First-principles data

Formula & System & Functional & Remark & Result \\
\hline
bare (110) face of tungsten & reaction AlMe3 → AlMe2* + Me* (AlMe3 = trimethylaluminium) at a full inhibitor layer of aniline (bound by aniline → C6H6N* + ½ H2; 2.7 per nm²), 1.48 nm² surface unit cell, gas-phase pressure of 10 Pa & transition-state theory on r2SCAN+rVV10 & not checked against measurements; from a constrained structure, not a true saddle; the top is only an upper limit; the top may be a constrained point on the way into the layer; with estimated vibrations & log10 of the prefactor of the reaction from the adsorbed state in s⁻¹ at 250 °C 13.1 \\
amorphous HfO2 with 6.7 F per nm² & reaction MoO2Cl2 → MoO2Cl* + Cl* at a full inhibitor layer of butanethiol (bound by BuSH + F* → C4H9S* + HF; 4.2 per nm²), 1.19 nm² cell, gas at 10 Pa & transition-state theory on r2SCAN+rVV10 & not checked against measurements; from a constrained structure, not a true saddle; one patch of a glass that a learned potential made; the slab has a lower form; with estimated vibrations & log10 of the prefactor of the reaction from the adsorbed state in s⁻¹ at 400 °C 13.2; decadic logarithm of the rate coefficient in s⁻¹ for reaction out of the adsorbed state at 400 °C 3.2 \\
bare Ru(0001) & reaction Ir(acac)3 → Ir(acac)2* + acac* (Ir(acac)3 = tris(acetylacetonato)iridium), 1.57 nm² cell, gas at 10 Pa & transition-state theory on r2SCAN+rVV10 & this method missed its lab check on sticking probabilities; crowded by its periodic images; the adsorbed molecule has a nearly broken bond; with estimated vibrations & log10 of the prefactor of the reaction from the adsorbed state in s⁻¹ at 250 °C 13.6; decadic logarithm of the rate coefficient in s⁻¹ for reaction out of the adsorbed state at 250 °C -0.5 \\
clean TiN(100) surface & reaction RuCpEt(CO)2 → RuC9H10O2* (in which its C bonds to the surface's N; RuCpEt(CO)2 = dicarbonyl(cyclopentadienyl)(ethyl)ruthenium), 1.16 nm² surface unit cell, gas-phase pressure of 10 Pa & transition-state theory on r2SCAN+rVV10 & this method missed its lab check on sticking probabilities; the saddle may be that of another motion & log10 of the prefactor of the reaction from the adsorbed state in s⁻¹ at 250 °C 12.7; decadic logarithm of the rate coefficient in s⁻¹ for reaction out of the adsorbed state at 250 °C 4.1 \\